DFT results

Calculations on a 2D slab of monoclinic PtTe2 (No. 12) (2-layer stack) with r2SCAN+D3(BJ) yield a CBM depth below vacuum of 4.40 eV.

With HSE06 hybrid DFT, we obtain for the (100) surface of ZrMnPt2 (I-4m2) (5.9 Å film) an E_vac − EF of 4.39 eV.

With HSE06 hybrid DFT, we obtain for the (11-20) rhombohedral Al2In3P3Sb2 surface (No. 160) (8.4-Å-thick slab) a computed VBM–CBM gap of 1.61 eV.

With sX-LDA, we obtain for the (110) monoclinic Ti3Ba2Se8 surface (No. 12) (13.2-Å-thick slab) a computed Eg^dir of 1.501 eV.

Calculations on tetragonal Ag4Ni4Mg (No. 139) with DFT (PBEsol) yield an atomic volume of 13.8 Å3/atom.

Calculations on the (001) surface of Cu6Zn5Ge (P2/m) (12.7 Å film) with DFT-LDA yield a N(E) within ~0.2 eV of EF of 0.289 states/eV per atom.

With r2SCAN+rVV10, we obtain for the (100) monoclinic AlGa2InO6 surface (No. 15) (9.3-Å-thick slab) a computed VBM–CBM gap of 3.11 eV.

With TM, we obtain for a neutral vacancy on the Ag sublattice (V_Ag) (8-fold site) in rhombohedral Ag6Pd7 (No. 166) (52-site supercell) a N(E) within ~0.4 eV of EF of 0.613 states/eV per atom.

With r2SCAN meta-GGA, we obtain for the (110) cubic CoRuTiGe surface (No. 216) (8.4-Å-thick slab) (remark: doubtful) an E_vac − EF of 4.33 eV.

With r2SCAN meta-GGA, we obtain for Hf substituting for La (8-fold site) in La4CuO7 (C2/m) (1 in 12) a unit-cell edge length a of 13.00 Å, a b lattice parameter of 4.084 Å, a length of lattice vector c of 9.302 Å, an average bond length at the dopant site (8 nearest neighbors) of 2.561 Å and a ΔV/V (per-atom volumes) of -0.438 %.

Calculations on monoclinic La4Te3S5 (No. 3) with PET-OMAD-S (machine-learned potential) yield a ΔEf of -1.52 eV atom⁻¹.

With DFT (PBEsol), we obtain for orthorhombic WMo3Mg4N8 (No. 44) an atomic volume of 9.6 Å3/atom.